{"compound": "gas-phase silyl-transfer reaction Ta((CH3)3CN)(N(CH3)2)3 + SiHCl3 ⟶ Ta((CH3)3CN)(N(CH3)2)2(SiCl3) + HN(CH3)2", "method": "ωB97X-D3(BJ)", "TS entropy at 298 K and 1 bar relative to separated reactants (singlet pathway, step 1 of 2) [J/(mol K)]": -160.0, "ZPE contribution to ΔH‡ referenced to infinitely separated reactants (singlet channel, step 1 of 2) [kJ mol⁻¹]": -3.5}